r2SCAN+rVV10 run on organosilicate glass (SiCOH) with two methyl groups to three Si (modelled as Si27C18O45H54), reaction Si-O + CH3OH → Si-OCH3 + H-O of one molecule with one Si-O bond, at one 1.63 Å bond picked for a low transition state, with the attacked Si bonded to 4 O, and the leaving O to 2 Si at an angle of 134° to the bond, with the molecule beside it, before it reacts (remark: the glass is a bond-switching model) finished: net Bader charge of the silicon atom under attack = 3.26 e, Bader charge q(O) of the leaving atom = -1.64 e, q_Bader(O of the molecule) = -1.18 e, QTAIM charge of the transferred H atom = 0.61 e
r2SCAN+rVV10 run on amorphous hydrogenated silicon carbonitride (a-SiCN:H) containing 39 at.% hydrogen (Si₃₆N₂₂C₂₈H₅₄ model), reaction Si-N + HCl → Si-Cl + H-N of one molecule with one Si-N bond, at one 1.77 Å bond picked as typical, with the attacked Si bonded to 3 N and 1 C, and the leaving N to 3 Si at angles of 118° and 122° to the bond, in the product (remark: the glass is a bond-switching model) finished: net Bader charge of the silicon atom under attack = 2.98 e, Bader charge q(N) of the leaving atom = -2.03 e, q_Bader(Cl of the molecule) = -0.79 e, QTAIM charge of the transferred H atom = 0.48 e